DFT results

At the PBE+D4 level, InBi in Pmmn shows an electronic density of states near the Fermi level (within about 0.4 eV) of 0.482 states/eV per atom, a Hill shear modulus of 18.52 GPa, a Young's modulus E in the Hill approximation of 49.26 GPa, a Poisson's ratio (Hill) of 0.330, a speed of sound (longitudinal, polycrystalline) of 2.838 km s⁻¹ and a polycrystalline transverse sound velocity of 1.430 km s⁻¹.
According to GGA-PBE, Li$_{2}$NiZrO$_{4}$ in C2/m, no. 12 (uniaxial [010] strain of -1.6%) has a longest center-to-vertex distance in the Ni coordination polyhedron of 2.136 angstrom and a mean ε$_{trans}$ of 0.345 %.
According to r²SCAN, GeSiO4 in P321 (-0.8% biaxial strain in the (0001) plane) has a length of lattice vector a of 5.064 angstrom, a cell parameter along the c axis of 8.909 angstrom, a crystallographic density D$_{x}$ of 2.765 g cm⁻³, a mean nearest-neighbor separation of 1.659 angstrom, a smallest first-neighbour distance of germanium of 1.717 angstrom and a longest center-to-vertex distance in the Ge coordination polyhedron of 1.742 angstrom.
At the r²SCAN level, bcc Pt shows a crystallographic density D$_{x}$ of 20.92 g cm⁻³, a mean nearest-neighbor separation of 2.719 angstrom, a length of lattice vector a of 3.140 angstrom and a smallest separation between any platinum atom and another atom of 2.719 angstrom. In the lab, Pt (fc cubic, Fm-3m) shows a density of 21.5 g/cm³ (293 K).
According to GGA-PBE, Ti$_{8}$Mo$_{4}$CN$_{3}$ in P-3m1, no. 164 (at 16 GPa) has an electronic density of states near the Fermi level (within about 0.4 eV) of 0.827 states/eV per atom.
At the GGA-PBEsol level, BaCaTi$_{2}$O$_{6}$ in P4/mmm, no. 123 (+2% uniaxial deformation along [001], cell otherwise fixed) (remark: doubtful) shows a reciprocal of the direction-averaged inverse hole effective mass of 1.181 m₀.
According to GGA-PBEsol, NaLaS$_{2}$ in R-3m, no. 166 has an E$_{f}$ of -1.9 eV/atom.
At the PET-OMat-S (machine-learned potential) level, ordered In$_{0.2}$Ga$_{0.8}$Sb in R3m, no. 160 (uniaxial [0001] strain of -0.5%) shows a V/N of 31 Å³ per atom.